DFT results

At the r²SCAN+rVV10 level, yttrium-doped Hf0.5Zr0.5O2, monoclinic P21/c polymorph, 12.5% cation-site substitution, 3.12% of O sites vacant as compensation (in-plane cell vectors of the polar phase's (111) plane scaled by +2% biaxial strain, own orientation of lowest energy, one special quasi-random Hf14Zr14Y4O62 cell) shows an average Born effective charge of Y of 3.96 e, an average Born effective charge of Hf of 5.13 e, an average Born effective charge of Zr of 5.19 e and an average Born effective charge of O of -2.59 e. According to r²SCAN+rVV10, tetragonal (P42/nmc) ZrO2 with Y on 6.25% of the cation sites and compensating vacancies on 1.56% of the O sites (clamped to the polar phase's (001) plane at -3% biaxial strain, in its own lowest orientation, one quasi-random Zr30Y2O63 cell) has an average Born effective charge of Y of 3.99 e, an average Born effective charge of Zr of 5.43 e and an average Born effective charge of O of -2.71 e. According to r²SCAN+rVV10, polar orthorhombic (Pca21) ZrO2 with Y on 12.5% of the cation sites and compensating vacancies on 3.12% of the O sites (no applied stress, one SQS realization with cell contents Zr28Y4O62) (remark: a more distorted form of the stress-free polar phase is lower) has an average Born effective charge of Y of 3.99 e, an average Born effective charge of Zr of 5.29 e and an average Born effective charge of O of -2.65 e. At the r²SCAN+rVV10 level, monoclinic (P21/c) HfO2 with Y on 12.5% of the cation sites, Ti on 6.25% of the cation sites and compensating vacancies on 3.12% of the O sites (stress-free, one quasi-random Hf26Y4Ti2O62 cell) shows an average Born effective charge of Y of 3.97 e, an average Born effective charge of Hf of 5.09 e, an average Born effective charge of Ti of 4.77 e and an average Born effective charge of O of -2.54 e. At the r²SCAN+rVV10 level, Y-doped, O-deficient tetragonal Hf0.5Zr0.5O2 (P42/nmc) with Y on 6.25% of cation sites and compensating vacancies on 1.56% of O sites (no applied stress, one SQS realization with cell contents Hf15Zr15Y2O63) shows an average Born effective charge of Y of 3.98 e, an average Born effective charge of Hf of 5.28 e, an average Born effective charge of Zr of 5.39 e and an average Born effective charge of O of -2.67 e. At the r²SCAN+rVV10 level, Y/Nb co-doped tetragonal ZrO2 (P42/nmc) with 3.12% Y and 3.12% Nb on the cation sites (no applied stress, one SQS realization with cell contents Zr30YNbO64) shows an average Born effective charge of Y of 4.02 e, an average Born effective charge of Zr of 5.46 e, an average Born effective charge of Nb of 6.07 e and an average Born effective charge of O of -2.72 e. According to r²SCAN+rVV10, Y-doped, O-deficient tetragonal ZrO2 (P42/nmc) with Y on 12.5% of cation sites and compensating vacancies on 3.12% of O sites (in-plane cell vectors of the polar phase's (111) plane scaled by -2% biaxial strain, own orientation of lowest energy, one special quasi-random Zr28Y4O62 cell) has an average Born effective charge of Y of 3.98 e, an average Born effective charge of Zr of 5.39 e and an average Born effective charge of O of -2.69 e. At the r²SCAN+rVV10 level, polar orthorhombic (Pca21) ZrO2 with Y on 6.25% of the cation sites and compensating vacancies on 1.56% of the O sites (no applied stress, one SQS realization with cell contents Zr30Y2O63) shows an average Born effective charge of Y of 3.99 e, an average Born effective charge of Zr of 5.34 e and an average Born effective charge of O of -2.67 e. At the r²SCAN+rVV10 level, the tetragonal P42/nmc phase of HfO2 with Y (12.5% of cation sites) and Ce (6.25% of cation sites), charge-balanced by vacancies on 3.12% of the O sublattice (no applied stress, one SQS realization with cell contents Hf26Y4Ce2O62) (remark: the tetragonal cell is distorted, and is tetragonal only on average) shows an average Born effective charge of Y of 3.95 e, an average Born effective charge of Hf of 5.23 e, an average Born effective charge of Ce of 5.24 e and an average Born effective charge of O of -2.62 e. At the r²SCAN+rVV10 level, Y/Nb co-doped tetragonal HfO2 (P42/nmc) with 6.25% Y and 6.25% Nb on the cation sites (no applied stress, one SQS realization with cell contents Hf28Y2Nb2O64) (remark: the tetragonal cell is distorted, and is tetragonal only on average; the cell is held, and may deform if free) shows an average Born effective charge of Y of 4.00 e, an average Born effective charge of Hf of 5.28 e, an average Born effective charge of Nb of 6.00 e and an average Born effective charge of O of -2.62 e. At the r²SCAN+rVV10 level, Y-doped, O-deficient tetragonal HfO2 (P42/nmc) with Y on 6.25% of cation sites and compensating vacancies on 1.56% of O sites (in-plane cell vectors of the polar phase's (111) plane scaled by -2% biaxial strain, own orientation of lowest energy, one special quasi-random Hf30Y2O63 cell) (remark: the tetragonal cell is distorted, and is tetragonal only on average) shows an average Born effective charge of Y of 3.97 e, an average Born effective charge of Hf of 5.16 e and an average Born effective charge of O of -2.59 e. According to r²SCAN+rVV10, charge-compensated Y/Ga co-doped polar orthorhombic ZrO2 (Pca2_1) with Y on 3.12% and Ga on 3.12% of cation sites and vacancies on 1.56% of O sites (no applied stress, one SQS realization with cell contents Zr30YGaO63) has an average Born effective charge of Y of 4.02 e, an average Born effective charge of Zr of 5.34 e, an average Born effective charge of Ga of 3.44 e and an average Born effective charge of O of -2.66 e. At the r²SCAN+rVV10 level, Y,Nb-codoped polar orthorhombic Hf0.5Zr0.5O2 (Pca2₁) with 12.5% Y and 12.5% Nb on the cation sites (no applied stress, one SQS realization with cell contents Hf12Zr12Y4Nb4O64) shows an average Born effective charge of Y of 4.01 e, an average Born effective charge of Hf of 5.28 e, an average Born effective charge of Zr of 5.38 e, an average Born effective charge of Nb of 6.23 e and an average Born effective charge of O of -2.64 e. According to r²SCAN+rVV10, polar orthorhombic (Pca21) HfO2 with Y on 12.5% of the cation sites and compensating vacancies on 3.12% of the O sites ((001) growth plane, 0% biaxial strain, disorder represented by a single quasi-random Hf28Y4O62 supercell) has an average Born effective charge of Y of 3.94 e, an average Born effective charge of Hf of 5.13 e and an average Born effective charge of O of -2.57 e. According to r²SCAN+rVV10, ZrO2 with the monoclinic P21/c structure and dual cation substitution by Y (3.12%) and V (3.12%) (no applied stress, one SQS realization with cell contents Zr30YVO64) has an average Born effective charge of Y of 3.99 e, an average Born effective charge of Zr of 5.32 e, an average Born effective charge of V of 5.62 e and an average Born effective charge of O of -2.64 e. At the r²SCAN+rVV10 level, tetragonal (P42/nmc) ZrO2 with Y on 18.8% of the cation sites and compensating vacancies on 4.69% of the O sites (stress-free, one quasi-random Zr26Y6O61 cell) (remark: nearer to cubic than to tetragonal) shows an average Born effective charge of Y of 3.96 e, an average Born effective charge of Zr of 5.35 e and an average Born effective charge of O of -2.67 e.